According to PET-OMAD-S (machine-learned potential), Hf₂ZrCN₂ (I4/mmm) has a G_VRH of 160.6 GPa, a Hill-averaged Young's modulus of 395.1 GPa, a C11 of 447.9 GPa, a C12 of 192.4 GPa, a C13 of 97.63 GPa and a C33 of 526.1 GPa.
At the MACE-MPA-0 (machine-learned potential) level, RbKNaAs (F4̄3m) shows a G_VRH of 5.82 GPa, a Hill-averaged Young's modulus of 15.84 GPa, a C11 of 29.92 GPa, a C12 of 13.65 GPa, a C44 of 4.63 GPa and a Voigt-Reuss-Hill Poisson ratio ν_VRH of 0.362.
According to MACE-MPA-0 (machine-learned potential), PtRhCu6 (P4/mmm) has a G_VRH of 55.30 GPa, a Hill-averaged Young's modulus of 147.4 GPa, a C11 of 181.3 GPa, a C12 of 128.0 GPa, a C13 of 130.6 GPa and a C33 of 185.0 GPa.
According to rigid-ion Morse (force field), ZnZrO3 (Pnma) has a G_VRH of 96.14 GPa, a Hill-averaged Young's modulus of 226.4 GPa, a Voigt-Reuss-Hill Poisson ratio ν_VRH of 0.177, an aggregate compressional wave velocity VP of 6.447 km/s, a vt (polycrystal) of 4.038 km/s and an elastic Debye temperature θD of 586.2 K.
At the PET-OMat-S (machine-learned potential) level, Sr2AuAl (R3m) shows a G_VRH of 8.68 GPa, a Hill-averaged Young's modulus of 22.62 GPa, a C11 of 44.42 GPa, a C12 of 21.43 GPa, a C13 of 10.74 GPa and a C33 of 19.06 GPa.
At the PET-OMAD-S (machine-learned potential) level, CaMg₂PAs (P3m1) shows a G_VRH of 37.86 GPa, a Hill-averaged Young's modulus of 91.79 GPa, a C11 of 106.9 GPa, a C12 of 36.13 GPa, a C13 of 27.69 GPa and a C33 of 85.89 GPa.
According to SevenNet-0 (machine-learned potential), Mg₄CuAg₂ (R3̄m) has a G_VRH of 14.42 GPa, a Hill-averaged Young's modulus of 39.37 GPa, a C11 of 75.46 GPa, a C12 of 43.08 GPa, a C13 of 31.67 GPa and a C33 of 75.76 GPa.
According to rVV10, NiSe₆I₂ (P1̄) has a G_VRH of 11.97 GPa, a Hill-averaged Young's modulus of 30.48 GPa, a Γ-point frequency of the computational cell's topmost phonon branch of 262.2 cm-1 and a Voigt-Reuss-Hill Poisson ratio ν_VRH of 0.273.
According to PET-MAD-S 1.6 (machine-learned potential), KIn₂F₇ (Cmmm) has a G_VRH of 30.80 GPa, a Hill-averaged Young's modulus of 81.62 GPa, a Voigt-Reuss-Hill Poisson ratio ν_VRH of 0.325, an aggregate compressional wave velocity VP of 5.161 km/s, a vt (polycrystal) of 2.628 km/s and an elastic Debye temperature θD of 355.9 K.
According to PET-OMat-S (machine-learned potential), CoFePt₂ (I4̄m2) (remark: not the ground state) has a G_VRH of 74.07 GPa, a Hill-averaged Young's modulus of 187.1 GPa, a C11 of 170.4 GPa, a C12 of 112.4 GPa, a C13 of 98.60 GPa and a C33 of 232.6 GPa.
At the PET-OMat-S+D3(BJ) (machine-learned potential) level, BeZn₂SeTe₂ (P3m1) shows a G_VRH of 28.96 GPa, a Hill-averaged Young's modulus of 74.23 GPa, a C11 of 100.4 GPa, a C12 of 35.02 GPa, a C13 of 30.06 GPa and a C33 of 118.9 GPa.
At the SevenNet-0 (machine-learned potential) level, ordered InP₀.₂Sb₀.₈ (I4̄) shows a G_VRH of 12.31 GPa, a Hill-averaged Young's modulus of 33.36 GPa, a C11 of 52.54 GPa, a C12 of 29.75 GPa, a C13 of 32.04 GPa and a C33 of 51.84 GPa.
According to PBEsol, ordered InAs₀.₆Sb₀.₄ (Imm2) has a G_VRH of 23.78 GPa, a Hill-averaged Young's modulus of 61.50 GPa, a Voigt-Reuss-Hill Poisson ratio ν_VRH of 0.293, a Vickers hardness HV from an empirical formula of 3.591 GPa, an aggregate compressional wave velocity VP of 3.791 km/s and a vt (polycrystal) of 2.052 km/s.
At the SevenNet-0 (machine-learned potential) level, Pt₅IrGe₂Si (Amm2) (remark: doubtful: it relaxed to a cell whose proportions differ from the given one's by over 8%) shows a G_VRH of 17.83 GPa, a Hill-averaged Young's modulus of 51.65 GPa, a Voigt-Reuss-Hill Poisson ratio ν_VRH of 0.448, an aggregate compressional wave velocity VP of 3.476 km/s, a vt (polycrystal) of 1.064 km/s and an elastic Debye temperature θD of 144.1 K.
According to PBEsol, PtHgF₆ (R3̄) has a G_VRH of 10.74 GPa, a Hill-averaged Young's modulus of 28.62 GPa, a C11 of 38.80 GPa, a C12 of 15.34 GPa and a C13 of 27.36 GPa.
According to SevenNet-0 (machine-learned potential), Y₄P₃Se (I4/mmm) has a G_VRH of 44.51 GPa, a Hill-averaged Young's modulus of 113.8 GPa, a C11 of 179.4 GPa, a C12 of 39.71 GPa, a C13 of 38.67 GPa and a C33 of 179.0 GPa.
According to PBEsol, In₃Ga₃Sb₂As₂P₂ (Cm) has a G_VRH of 30.83 GPa, a Hill-averaged Young's modulus of 78.63 GPa, a Γ-point frequency of the computational cell's topmost phonon branch of 334.6 cm-1, an energy of mixing ΔE_mix (reference states: In₃Ga₃Sb₂P₄ and In₃Ga₃Sb₂As₄, both in space group Cm) of -1.986 meV atom⁻¹, a Voigt-Reuss-Hill Poisson ratio ν_VRH of 0.275 and a Vickers hardness HV from an empirical formula of 4.655 GPa.
According to PBEsol, ordered In₀.₆Ga₀.₄As₀.₈Sb₀.₂ (R3m) has a G_VRH of 28.33 GPa, a Hill-averaged Young's modulus of 72.58 GPa, a C11 of 96.90 GPa, a C12 of 34.75 GPa, a C13 of 31.11 GPa and a C33 of 109.9 GPa.
According to PBEsol, CsPbSe₃ (P1̄) has a G_VRH of 6.43 GPa, a Hill-averaged Young's modulus of 16.67 GPa, a Voigt-Reuss-Hill Poisson ratio ν_VRH of 0.296, an aggregate compressional wave velocity VP of 2.047 km/s and a vt (polycrystal) of 1.103 km/s.
According to SevenNet-0 (machine-learned potential), NiIn2 (Fm-3m) has a G_VRH of 19.32 GPa, a Hill-averaged Young's modulus of 53.34 GPa, a C11 of 105.4 GPa, a C12 of 58.91 GPa, a C44 of 17.07 GPa and a Voigt-Reuss-Hill Poisson ratio ν_VRH of 0.381.
According to PET-OMat-S (machine-learned potential), KSrSb (P4/nmm) has a G_VRH of 5.70 GPa, a Hill-averaged Young's modulus of 15.22 GPa, a C11 of 28.84 GPa, a C12 of 3.28 GPa, a C13 of 11.91 GPa and a C33 of 28.06 GPa.
According to PET-OMAD-S (machine-learned potential), ordered CaSe₀.₂₅Te₀.₇₅ (Cmmm) has a G_VRH of 26.45 GPa, a Hill-averaged Young's modulus of 65.17 GPa, a Voigt-Reuss-Hill Poisson ratio ν_VRH of 0.232, an aggregate compressional wave velocity VP of 4.169 km/s, a vt (polycrystal) of 2.464 km/s and an elastic Debye temperature θD of 262.6 K.
According to PBEsol, CdHg3Te2Se2 (C2) has a G_VRH of 14.26 GPa, a Hill-averaged Young's modulus of 38.79 GPa, a Γ-point frequency of the computational cell's topmost phonon branch of 178.6 cm-1, an energy of mixing ΔE_mix (reference states: CdHg₃Se₄ and CdHg₃Te₄, both in space group I4̄2m) of 5.353 meV atom⁻¹, a Voigt-Reuss-Hill Poisson ratio ν_VRH of 0.360 and an aggregate compressional wave velocity VP of 2.959 km/s.
According to EAM (force field), ZrPd8 (I4/mmm) has a G_VRH of 34.52 GPa, a Hill-averaged Young's modulus of 96.29 GPa, a C11 of 215.2 GPa, a C12 of 104.7 GPa, a C13 of 139.9 GPa and a C33 of 172.2 GPa.